Simulation summary

When C18H30CoN8O10 (P-1, no. 2) is calculated with r2SCAN+rVV10, the electron mass (at 16° from a) is 8.7 m_e and the electron mass (at 8° from b) is 35 m_e.

We ran r2SCAN+rVV10 on Cs2PoBr2Cl4 (I4/mmm, no. 139) and found that its electron mass (in the ab plane) is 0.69 m_e and its electron mass (along c) is 0.42 m_e.